When the Σ5(210) GB in Mo with two B solutes is calculated with our DFT code (PBE), the interfacial energy of the grain boundary is -2.39 J m⁻², the work of separation is 4.98 J m⁻² and the excess free volume per unit boundary area is 0.758 Å.
We ran VASP (PBEsol) on the Σ3(112) GB in Nb with co-segregated B and H and found that its interfacial energy of the grain boundary is -0.156 J m⁻², its E<sub>seg</sub> is -0.337 eV per solute and its excess free volume per unit boundary area is 0.414 Å.
We ran GGA-PBE on the yttrium-decorated Σ5(310) boundary of aluminum and found that its interfacial energy of the grain boundary is -0.417 J m⁻², its work of separation is 2.06 J m⁻², its segregation energy of the most weakly bound solute is -1.41 eV and its excess free volume per unit boundary area is 1.15 Å.
We ran our DFT code (PBE) on the zirconium-decorated Σ5(310) boundary of nickel and found that its interfacial energy of the grain boundary is -0.250 J m⁻², its E<sub>seg</sub> is -1.87 eV per solute, its strengthening/embrittling energy (positive if embrittling) is -0.938 eV per solute and its segregation energy of the most weakly bound solute is -1.87 eV.
We ran our DFT code (PBE) on Ir Σ5(310) with Bi and found that its interfacial energy of the grain boundary is -0.198 J m⁻², its E<sub>seg</sub> is -2.59 eV per solute, its segregation energy of the most weakly bound solute is -2.59 eV and its excess free volume per unit boundary area is 1.31 Å.
When the Σ7(21-30) grain boundary of titanium doped with two beryllium atoms is calculated with VASP (PBEsol), the interfacial energy of the grain boundary is 0.149 J m⁻², the work of separation is 3.96 J m⁻² and the E<sub>seg</sub> is -0.440 eV per solute.
When Ti Σ7(21-30) with Ni and Re is calculated with our DFT code (PBE), the interfacial energy of the grain boundary is -0.339 J m⁻², the work of separation is 3.53 J m⁻² and the E<sub>seg</sub> is -1.09 eV per solute.
When Co Σ5(310) with B and W is calculated with GGA-PBE, the interfacial energy of the grain boundary is -0.621 J m⁻², the work of separation is 4.97 J m⁻², the segregation energy of the most weakly bound solute is -0.783 eV and the excess free volume per unit boundary area is 1.01 Å.
When the yttrium-decorated Σ5(310) boundary of palladium is calculated with VASP (PBEsol), the interfacial energy of the grain boundary is 0.288 J m⁻², the strengthening/embrittling energy (positive if embrittling) is -0.744 eV per solute, the segregation energy of the most weakly bound solute is -1.18 eV and the excess free volume per unit boundary area is 1.16 Å.
We ran VASP (PBEsol) on a Σ7(21-30) titanium bicrystal with Si solute at the interface and found that its interfacial energy of the grain boundary is 0.409 J m⁻², its E<sub>seg</sub> is -0.313 eV per solute, its segregation energy of the most weakly bound solute is -0.313 eV and its excess free volume per unit boundary area is 0.397 Å.
When the oxygen-decorated Σ5(310) boundary of iridium is calculated with VASP (PBEsol), the interfacial energy of the grain boundary is 0.596 J m⁻², the segregation energy of the most weakly bound solute is -1.83 eV and the excess free volume per unit boundary area is 0.687 Å.
When Cu Σ5(210) with two B is calculated with VASP (PBEsol), the interfacial energy of the grain boundary is -0.687 J m⁻², the work of separation is 3.45 J m⁻² and the excess free volume per unit boundary area is 0.550 Å.